Crystal  Space group  Theory  Result
Sn5CaCl12  C2/m, monoclinic  r²SCAN+rVV10  average Bader volume of Ca 13.3 Å3; average Bader volume of Sn 22.7 Å3; average Bader volume of Cl 32.4 Å3
Au6Pd6Ca  Immm, orthorhombic  r²SCAN  average Bader volume of Ca 13.5 Å3; average Bader volume of Pd 15.8 Å3; average Bader volume of Au 20.1 Å3
PdSiF6  R-3  r²SCAN  average Bader volume of Pd 14.7 Å3; average Bader volume of Si 2.3 Å3; average Bader volume of F 12.7 Å3
Sc6SbSe3  P21/m  r²SCAN  average Bader volume of Sc 15.5 Å3; average Bader volume of Sb 37.6 Å3; average Bader volume of Se 31.0 Å3
S24AsI3  R3m, rhombohedral  r²SCAN+rVV10  average Bader volume of As 23.2 Å3; average Bader volume of S 25.1 Å3; average Bader volume of I 44.4 Å3
Cu3Pd5  Cmmm, orthorhombic  r²SCAN  average Bader volume of Pd 15.3 Å3; average Bader volume of Cu 11.1 Å3
Ir3CaP2  C2/m, monoclinic  r²SCAN  average Bader volume of Ca 11.8 Å3; average Bader volume of Ir 18.1 Å3; average Bader volume of P 13.9 Å3
Al7Ca2  R-3m, rhombohedral  r²SCAN  average Bader volume of Ca 14.8 Å3; average Bader volume of Al 21.7 Å3